Calculated properties

RPBE on rescaled r²SCAN geometries predicts that the Si-F pair (Si on Mo's site and F off-centre on a vacant Mo site) in Mo in Im-3m (108-site supercell, 4.64 Å apart, on lattice sites 4.46 Å apart, sharing 1 host neighbour, F beside 5 Mo) (remark: the same calculation in r2SCAN missed its lab check on indium's pairs in Cu and Ag; may include binding to the vacancy beside F; may not be converged with the k-mesh) has a binding energy Eb (positive values indicate an attractive interaction) of -0.043 eV.

RPBE on rescaled r²SCAN geometries gives the Ti_Ru–S_Ru defect pair in hexagonal ruthenium in P63/mmc (supercell size 96 sites, actual separation 2.62 Å, lattice-site separation 2.65 Å, 1 shared neighboring host atom) (remark: the same calculation in r2SCAN missed its lab check on indium's pairs in Cu and Ag) a binding energy Eb (positive values indicate an attractive interaction) of 0.270 eV.